amorphous SiO2 with 4.1 OH per 100 Å² of surface, reaction O-[C3H9Si]* + MoCl5 → O-MoCl4* + [C3H9Si]Cl at a full inhibitor layer of (dimethylamino)trimethylsilane (bound by SiMe3(NMe2) + H* → SiC3H9* + C2H7N; 2.8 per nm²), 1.45 nm² cell
functional: r²SCAN+rVV10
remark: one patch of a glass that a learned potential made; the slab has a lower form
reacting Si-Cl distance at the transition state: 3.61 Å
reacting Mo-O distance at the transition state: 1.97 Å
reacting Si-O distance at the transition state: 2.84 Å
reacting Mo-Cl distance at the transition state: 2.33 Å

reaction Cu(C2H5)* → Cu* + C2H5* on Al-terminated θ-CuAl2(001)
functional: r²SCAN+rVV10//rev-vdW-DF2
remark: the same calculation in rev-vdW-DF2 missed its lab check
activation barrier from the adsorbed reactant: 0.47 eV